Simulation summary

[LDA+U] rhombohedral LiSbTiSnO₆ (space group No. 146): calculated band gap Eg = 1.8 eV
[DFT (PBE)] (101̄0) hexagonal LiZrTa surface (space group No. 194), 16.5 Å film: calculated band gap Eg = 0.0 eV